Calculated properties

1. Sb₂S₂Se (R3̄m): PET-MAD-S 1.6+D3(BJ) (machine-learned potential) isotropic shear modulus μ (Hill approximation) 20.20 GPa, isotropic Young's modulus in the Voigt–Reuss–Hill (VRH) scheme 51.18 GPa, single-crystal elastic constant C11 75.76 GPa, single-crystal elastic constant C12 24.64 GPa, single-crystal elastic constant C13 23.41 GPa, single-crystal elastic constant C33 45.37 GPa
2. LaLu₃O₆ (Pmn2₁), +2% isotropic strain within the (100) plane: r²SCAN computed VBM–CBM gap 2.88 eV